(010)-oriented orthorhombic Co1 P1 Te1 surface in Pca2_1, orthorhombic, 17.4 Å slab; DFT-PBEsol; electron affinity 4.57 eV
(110)-oriented tetragonal Pd3 Sc2 Zr1 surface in P4/mmm, tetragonal, 6.8 Å slab; optB88-vdW; work function 3.31 eV
monoclinic Ge1 O8 Si1 Sn1 Zr1 in Pm, monoclinic; DFT-PBEsol; mean electronic relative permittivity 4.583; long-wavelength refractive index (mean over directions) 2.141
trigonal Cu4 Na1 S4 in P-3m1, trigonal, neutral Na vacancy (V_Na), 36 atoms per supercell; DFT-r2SCAN; density of states within about 0.4 eV of the Fermi level 0.304 states/eV per atom